LDA predicts that hexagonal LiO (lithium peroxide) (P-6m2) ([0001]–[11-20] shear strain: +3%) has a total energy per atom referenced to zero strain of 0.412 meV per atom and a shear stress component of 0.554 GPa.